First-principles data

Q: What does DFT-r2SCAN give for Ba₈In₂P in No. 12?
A: The indium electric field gradient (Vzz) is 12.8 ×10²¹ V/m², the indium electric field gradient (EFG) asymmetry parameter is 0.27, the modulus of the indium nuclear quadrupole coupling e²Qq/h is 239 MHz, the maximum indium nuclear quadrupole resonance (NQR) frequency is 39.6 MHz, the phosphorus electric field gradient (Vzz) is -0.60 ×10²¹ V/m² and the phosphorus electric field gradient (EFG) asymmetry parameter is 0.93.

Q: What does DFT-r2SCAN give for EuMnOSe in No. 36?
A: The calculated band gap Eg is 0.5 eV.

Q: What does DFT-r2SCAN give for BaInSn₃ in No. 63?
A: The modulus of rigidity (G) is 11.5 GPa, the E-modulus is 31.6 GPa, the Poisson ratio (ν) is 0.37, the calculated density is 6.31 g cm⁻³, the bulk modulus B is 42.0 GPa and the universal anisotropic index is 3.3.

Task: estimate the DFT-r2SCAN result for LaY2Ni9 in R-3m.
Answer: stiffness coefficient c11 210 GPa, stiffness coefficient c12 107 GPa, stiffness coefficient c13 90.8 GPa, stiffness coefficient c33 232 GPa, stiffness coefficient c44 52.9 GPa and stiffness coefficient c14 8.9 GPa

Task: estimate the r²SCAN+rVV10 result for Ba6AgN2 in C2/m.
Answer: net magnetization 0.0 μB/atom

Task: estimate the r²SCAN+U+rVV10 result for NH₄CoPO₄·H₂O in No. 62.
Answer: 2p orbital population per N atom (occupied states) 4.2, normalized first moment of the occupied N 2p projected density of states about the VBM -8.15 eV, 1s orbital population per H atom (occupied states) 0.4, normalized first moment of the occupied H 1s projected density of states about the VBM -8.36 eV, 3d orbital population per Co atom (occupied states) 7.2 and normalized first moment of the occupied Co 3d projected density of states about the VBM -2.52 eV

Task: estimate the DFT-r2SCAN result for Ag₄Te₂Se in No. 12.
Answer: formation energy from the elements -0.1 eV per atom

Task: estimate the r²SCAN+U result for perovskite NaMnF₃.
Answer: average on-site plus induced spin moment μs per Mn 5 μ_B